H-covered Si(111), reaction SnH4(g) + H* → SnH3* + H2(g) (exchange with a surface group; the molecule's Sn atom gives one of its own H atoms to the leaving group, and takes the surface's) at a surface Si atom, 1.15 nm² cell by HSE06-D3(BJ)//r2SCAN+rVV10 with a CCSD(T) cluster correction (remark: not checked against measurements) -> pre-reaction adsorption energy (negative = energetically favorable) -0.22 eV, energy of the separated products relative to the separated reactants -0.56 eV, pre-desorption reaction energy E_rxn (vs. separated reactants) -0.56 eV, ΔE_des (gaseous product) 0.00 eV
(101)-oriented α-cristobalite SiO2 with 4.9 single surface silanol groups per square nanometer, etch step (*NH)SiF(CH3)2 + HCl(g) → *NH2 + SiClF(CH3)2(g) (HCl breaking the last Si-N back bond), 1.63 nm² slab model by RPBE//r2SCAN+rVV10 (remark: not checked against measurements; a proton is already shared or passed in the adsorbed state) -> energy of adsorption before reaction (negative = favourable) -0.24 eV
otherwise Cl-passivated Ge(001)-2×1 surface, reaction SiCl4(g) → SiCl3* + Cl* (dissociative adsorption) at the two atoms of one dimer (bare Ge and bare Ge), lateral cell area of 2.56 nm² by RPBE//r2SCAN+rVV10 (remark: not checked against measurements) -> ΔE_ads before reaction (negative if bound) 0.28 eV, reaction energy with the separated reactants as the zero of energy, to the product 0.17 eV
β-Si3N4 (0001) slab with 6.0 surface NH2 and 6.0 surface NH per square nanometer, etch step (*N)2SiF2 + HCl(g) → (*N)SiClF2 + *NH (HCl breaking the Si-N back bond; once the site has reacted with 1 HF; the site also has a dative bond to *NH2), A = 1.50 nm² per surface cell by rev-vdW-DF2//r2SCAN+rVV10 (remark: not checked against measurements; a proton is already shared or passed in the adsorbed state) -> adsorption energy of the reactant in the initial state, negative when bound -0.98 eV